rock salt lanthanum antimonide (space group Fm-3m, No. 225) was studied in PBEsol, where its calculated band gap equals 0.00 eV. When it is measured, the band gap is 0 eV (NaCl type, a metal, no gap).
Ni2Sc2Si3 (space group Cmcm, No. 63) was studied in r²SCAN, where its bulk modulus equals 142 GPa.
The (101) surface of Sr3Ga2O6 (space group I4/mmm) was studied in r²SCAN, where its specific surface energy equals 0.93 J/m2.
Within r²SCAN+D4, Sb8Te3 (space group R-3m, No. 166) is found to have a ΔH_f of -0.05 eV per atom.
Within the RPA on formation and cohesion (on r²SCAN's orbitals), BaMg4Si3 (space group P4/mmm) is found to have a RPA cohesive energy of 2.93 eV per atom and a compound formation energy from RPA total energies of -0.35 eV per atom.
Within PBEsol+DMFT at 600 K, KCuPO4·H2O (space group P21/c, No. 14) (double counting: following, bands: pbesol, kelvin: 600) is found to have a magnetic-ion contribution to the states at the poorer edge of that gap of 58 %.
Within r²SCAN+rVV10, Ag2MgGeS4 (space group Pmn21) is found to have a density of 4.15 g/cm^3, a formation energy ΔE_cp relative to the most competing phases of 23 meV per atom and an atomisation energy per atom of 3.70 eV per atom.
Within diffusion Monte Carlo on cohesion (with LDA's fixed nodes, against r²SCAN+rVV10), YBr2Cl (space group C2/m, No. 12) is found to have a diffusion Monte Carlo correction to the cohesive energy of 0.05 eV per atom.
The (100) surface of Sr3Al3N5 (space group P-1) was studied in r²SCAN, where its specific surface energy equals 1.03 J/m2.
Ti3PtN (space group Pm-3m) was studied in r²SCAN, where its ΔH_f equals -1.34 eV per atom.
Within r²SCAN, Ga2AgTb (space group Pnma, No. 62) is found to have an atomic volume of 19.1 Å^3/atom.
CuAsSe (space group Pbcn, No. 60) was studied in r²SCAN, where its bulk modulus equals 68 GPa.
Within PBEsol+DMFT at 600 K with a fixed double counting, paramagnetic, Rh4Mn (space group I4/m, No. 87) is found to have an energy gap from paramagnetic DMFT of 0.0 eV, a maximum DMFT instantaneous local moment √⟨m_z²⟩ of 3.70 μ_B and a largest long-lived local moment along one axis in paramagnetic DMFT of 3.50 μ_B.
Within r²SCAN, Zr5BN4 (space group I4/m, No. 87) is found to have a ΔH_f of -1.72 eV per atom.
ZrCrAs (space group P-62m) was studied in r²SCAN, where its density equals 7.19 g/cm^3, its formation energy ΔE_cp relative to the most competing phases equals 141 meV per atom, its atomisation energy per atom equals 4.76 eV per atom and its density of states at the Fermi level equals 0.66 per eV per atom.
Mg2BaP2 (space group P-3m1, No. 164) was studied in diffusion Monte Carlo on cohesion (with LDA's fixed nodes, against r²SCAN+rVV10), where its diffusion Monte Carlo correction to the cohesive energy equals -0.25 eV per atom.
Within HSE06, spinel cadmium indate is found to have a calculated band gap of 2.57 eV.
A (211)-oriented surface of In12AuLa4 (space group Im-3m, No. 229) was studied in r²SCAN, where its specific surface energy equals 0.84 J/m2.
Within r²SCAN+rVV10, Tl3SiTe3 (space group P-1) is found to have a shear modulus μ of 8 GPa and an elastic modulus of 21 GPa.
Within r²SCAN, Ca2MoO4 (space group Pbca) is found to have a ΔH_f of -2.75 eV per atom.
Within HSE06, alacranite (As8S9) is found to have a calculated band gap of 2.40 eV.
NaCuSe2 (space group Pnnm) was studied in r²SCAN, where its atomic volume equals 22.6 Å^3/atom.
Within a learned potential, at 300 K with vibrations, on a structure that the potential relaxed and DFT didn't, Fe3B2 (space group P4/mbm, No. 127) is found to have a MLIP atomic volume at room temperature with phonon contributions of 8.81 Å^3/atom.
Within r²SCAN+rVV10, Zn2CdO3 (space group Imm2, No. 44) is found to have a ΔH_f of -1.49 eV per atom.
Ge3Se4 (space group P212121, No. 19) was studied in r²SCAN+rVV10, where its bulk modulus equals 28 GPa.
The (110) surface of Si2ON2 (space group Cmc21) was studied in r²SCAN, where its ionization potential (IP) equals 6.92 eV.
Within r²SCAN, Y2P4O13 (space group C2/c) is found to have a calculated band gap of 6.17 eV.
Within r²SCAN, Sn3ZnSr2 (space group P63/mmc, No. 194) is found to have an atomic volume of 30.4 Å^3/atom.
Within r²SCAN, GaCuSr2O3S (space group P4/nmm, No. 129) is found to have a bulk modulus of 104 GPa.
β-gallium oxide (space group C2/m, No. 12) was studied in HSE06, where its calculated band gap equals 4.18 eV. In experiments on it, the band gap is 4.9 eV (direct).
Within r²SCAN, HfCa2O4 (space group Pbam, No. 55) is found to have an atomic volume of 13.1 Å^3/atom.
Within r²SCAN, TcCu2I6 (space group R-3, No. 148) is found to have a bulk modulus of 11 GPa.